Simulation summary

According to r2SCAN, irarsite (IrAsS) in P2$_{1}$3 has a longitudinal acoustic velocity (polycrystalline average) of 5.845 km s⁻¹, an isotropic aggregate V$_{S}$ of 3.485 km s⁻¹ and a Debye temperature derived from elastic moduli of 452.5 K.